Simulation summary

When the reaction Ru(C6H6)(chd·H)* + H2 → RuH(C6H6)* + chd·H2 on amorphous SiO2 with 4.1 OH per nm², carrying the product of O-H* + Ru(C6H6)(chd) → O-Ru(C6H6)(chd·H)* (1.45 nm² periodic slab, gas held at 10 Pa) is calculated with transition-state theory on rev-vdW-DF2//r2SCAN+rVV10 (remark: not checked against measurements; a lower path may exist; one patch of a glass that a learned potential made; the precursor's own reaction is doubtful; the reference surface relaxed to a lower form; the slab has a lower form), the common logarithm of the net per-site reaction rate in s⁻¹ at 150 °C, competition from other reactions ignored is -9.7, the common logarithm of the net per-site reaction rate in s⁻¹ at 250 °C, competition from other reactions ignored is -7.0, the common logarithm of the net per-site reaction rate in s⁻¹ at 350 °C, competition from other reactions ignored is -5.1 and the common logarithm of the net per-site reaction rate in s⁻¹ at 450 °C, competition from other reactions ignored is -3.7.

When an O atom (of a hydroxyl; neighbours Ga at 1.93 Å (which has 4 O), In at 2.22 Å (5 O); H at 0.974 Å; 0.97 Å from the defect) at interstitial H (charge -1; as a hydroxyl; nearest metals In at 2.6 Å, Ga at 2.6 Å, Ga at 3.1 Å, In at 3.3 Å and Ga at 3.4 Å) in low-density amorphous InGaZnO4 (5.53 g/cm³) is calculated with HSE06 on r2SCAN geometries (remark: such values missed their lab check; a learned potential made the glass; metals trap two of the electrons, and in HSE06 such forms are almost never as stable as charge +1; the sign means little, as η is near 1), the electric quadrupole coupling constant C_Q of the O-17 nucleus is 7.02 MHz and the electric field gradient asymmetry parameter is 0.81.